BHF* on Rh(111) by r²SCAN+rVV10//rev-vdW-DF2 (remark: the same calculation in rev-vdW-DF2 missed its lab check; some starts fell apart, so it may be short-lived; the slab's lower magnetic state isn't used) => ΔE_form with BH3, HF and H2 gases as the energy reference -2.36 eV
N on O's site in amorphous In-Ga oxide (In:Ga = 1:1), at an O site originally bonded to Ga at 1.81 Å, In at 2.05 Å, In at 2.21 Å, Fermi level at the conduction band minimum, against ½N2 and ½O2 by DFT-HSE06 (remark: a learned potential made the glass; not checked against measurements, and a related check on crystals missed; a single hole may be bound too weakly; one site in one model) => formation energy of the defect in the 0 charge state 4.84 eV
cyclo[CH(O)CH2CH2CHCHCH] adsorbed on Ru(10-11) by RPBE//rev-vdW-DF2 (remark: the same calculation in rev-vdW-DF2 missed its lab check) => ΔE_form with H2O, CH4 and H2 gases as the energy reference 6.79 eV
CH2C(O)CC(CH)O adsorbed on Mo(110) by optB88-vdW//rev-vdW-DF2 (remark: the same calculation in rev-vdW-DF2 missed its lab check) => ΔE_form with CH4, H2O and H2 gases as the energy reference 4.16 eV
RuO(OH) adsorbed on Ru/Si-terminated CsCl-type RuSi(110) by r²SCAN+rVV10//rev-vdW-DF2 (remark: the same calculation in rev-vdW-DF2 missed its lab check) => E_f [reference phases: Ru(s), H2O(g), H2(g)] 1.01 eV
CH3C(CH)OH adsorbed on Si-terminated MnP-type RhSi(011) (axes b < a < c) by rev-vdW-DF2 (remark: this method missed its lab check) => ΔE_form with CH4, H2O and H2 gases as the energy reference 2.56 eV
single water molecule incorporated molecularly or as two hydroxyl groups in amorphous InGaZnO4 with a low density of 5.53 g cm⁻³, at a site beside a void where it rests at charge 0 as two hydroxyls, with O bonded to Ga at 1.97 Å, Zn at 2.01 Å, and O bonded to Ga at 1.90 Å, Ga at 1.91 Å, Fermi level at the conduction band minimum, against water vapour by DD-PBE0 (remark: a learned potential made the glass; not checked against measurements, and a related check on crystals missed; without dispersion; one site in one model; includes a lasting rearrangement of the glass) => formation energy of the defect in the 0 charge state -0.87 eV
an interstitial O2 molecule in amorphous In-Ga oxide (In:Ga = 2:1), at a site beside a void where it rests at charge 0 as a triplet O2 molecule, with O bonded to In at 2.62 Å, and O bonded to no metal, Fermi level at the conduction band minimum, against O2 gas by DFT-HSE06 (remark: a learned potential made the glass; not checked against measurements, and a related check on crystals missed; without dispersion; one site in one model) => formation energy of the defect in the 0 charge state 1.45 eV, formation energy of the defect in the -1 charge state 0.91 eV, formation energy of the defect in the -2 charge state 0.69 eV
CH3CH2CH* on Ir(211) by rev-vdW-DF2 (remark: this method missed its lab check) => ΔE_form (ref. CH4(g) and H2(g)) 1.07 eV
CHNCH2CH2N adsorbed on the Al/Ni-terminated NiAl(110) surface by optB88-vdW//rev-vdW-DF2 (remark: the same calculation in rev-vdW-DF2 missed its lab check) => ΔE_form with CH4, NH3 and H2 gases as the energy reference 3.26 eV
interstitial O in amorphous In-Ga oxide (In:Ga = 1:5), at a site where it rests at charge 0 as a peroxide ion, with O bonded to Ga at 1.88 Å, In at 2.13 Å, and O bonded to Ga at 1.86 Å, Fermi level at the conduction band minimum, against ½O2 by HSE06 (relaxed in HSE06) (remark: a learned potential made the glass; not checked against measurements, and a related check on crystals missed; one site in one model; includes a lasting rearrangement of the glass) => formation energy of the defect in the -2 charge state -1.67 eV
H_i in a-In-Ga-Zn-O (In:Ga:Zn = 1:3:6), mean over sites, Fermi level at the conduction band minimum, against ½H2 by DFT-r2SCAN (remark: a learned potential made the glass; not checked against measurements) => formation energy of the defect in the +1 charge state -0.68 eV, formation energy of the defect with charge -1 (non-hydride configurations excluded at charge -1) 0.91 eV
Mo(CO) bound to the silicon-terminated (10-11) face of hexagonal-phase MoSi2 by optB88-vdW//rev-vdW-DF2 (remark: the same calculation in rev-vdW-DF2 missed its lab check) => E_f (vs. Mo(s), CH4(g), H2O(g), H2(g)) 2.06 eV
SiCl2F on the Si-terminated (10-12) surface of NbSi2 by rev-vdW-DF2 (remark: this method missed its lab check) => E_form using HF, SiH4, HCl and H2 gases as references -3.68 eV
TaH(CH3)3Cl on the Al-terminated (110) surface of Al3Ta by r²SCAN+rVV10//rev-vdW-DF2 (remark: the same calculation in rev-vdW-DF2 missed its lab check) => E_f (vs. Ta(s), CH4(g), HCl(g), H2(g)) -0.17 eV
nitrogen incorporated in place of oxygen in an amorphous oxide of In, Ga and Zn in the atomic ratio 3:1:1, EF at CBM, vs. ½N2 and ½O2, original O-site coordination: 1 Ga (2.00 Å) + 3 In (2.19, 2.32, 2.34 Å) by HISS (remark: a learned potential made the glass; not checked against measurements, and a related check on crystals missed; one site in one model) => formation energy of the defect in the +1 charge state 6.27 eV, formation energy of the defect in the -1 charge state 4.01 eV